## m-hafnia, pair made of yttrium at the hafnium position and yttrium at the hafnium position
hybrid DFT (HSE06) results
pairing energy (positive if bound) for (Y_Hf-Y_Hf)[0] from Y_Hf[0] + Y_Hf[0]: 0.34 eV
pairing energy (positive if bound) for (Y_Hf-Y_Hf)[-1] from Y_Hf[-1] + Y_Hf[0]: 0.14 eV
pairing energy (positive if bound) for (Y_Hf-Y_Hf)[-2] from Y_Hf[-1] + Y_Hf[-1]: -0.19 eV